[PET-OMAD-S (machine-learned potential)] L12 TaRh3(111) slab, 17.8 Å film: specific surface energy = 2.36 J/m2
[hybrid DFT (HSE06)] WCr4Al in F-43m, neutral He interstitial, 24-atom cell: N(E) within ~0.4 eV of EF = 0.409 states/eV per atom
[DFT (r2SCAN)] Cd2Zn3Hg3S6Se2 in P1 (remark: doubtful: it includes the strain energy of another functional's geometry): mixing energy relative to CdZn3S3Se and CdHg3S3Se in the Cm structure = 2.660 meV/atom
[DFT (PBEsol)] CaPd4In2, thin film exposing the (100) face, about 12 Å thick (on the ordered crystal's own axes), with Sr for the outermost Ca: average nearest-neighbor distance = 2.666 Å, thickness d from the bottommost to the topmost atom = 10.76 Å, substituent–host nearest-neighbor distance in the film = 2.930 Å
[hybrid DFT (HSE06)] LiScPdSn in F-43m, Ga_Sn center, 1 in 8: calculated largest gap near EF = 0.531 eV, calculated electronic gap between occupied and empty levels = 0.000 eV
[hybrid DFT (HSE06)] Sn2Ge5Si in Pmm2, neutral Sn_Ge center (site 1 of 5), 32-atom cell: calculated electronic gap between occupied and empty levels = 0.164 eV
[MACE-MPA-0 (machine-learned potential)] MgCuSiO4 in Imma: arithmetic mean of the Voigt and Reuss shear moduli = 64.53 GPa, Hill Young's modulus EH = 169.2 GPa, frequency of the highest optical mode at Γ in the computed cell = 674.9 cm^-1, ν_VRH = 0.311, polycrystalline longitudinal sound velocity = 7.388 km s⁻¹, polycrystalline transverse sound velocity = 3.870 km s⁻¹
[DFT (PBEsol)] BaSrCa4P2Sb2 in I4mm: frequency of the highest optical mode at Γ in the computed cell = 339.0 cm^-1, mixing energy relative to BaCa2PSb and SrCa2PSb in the P4mm structure = 5.046 meV/atom
[HSE06+D3] InRhF6 in C2/m, two-dimensional crystal, 1 layer: average nearest-neighbor distance = 1.988 Å, thickness d from the bottommost to the topmost atom = 2.553 Å, unit-cell edge length a = 6.361 Å, b lattice parameter = 8.083 Å
[DFT (PBEsol)] HfZrMo(100) slab in I4mm, 6.7 Å film: calculated bandgap = 0.00 eV
[rev-vdW-DF2] Bi4SeTe5 in P2/m: median photon energy hν for optical transitions = 1.785 eV
[DFT (r2SCAN)] Hf3Pd2NiGaAl2 in Amm2, (010) surface, 12.2 Å film: N(E) within ~0.2 eV of EF = 0.569 states/eV per atom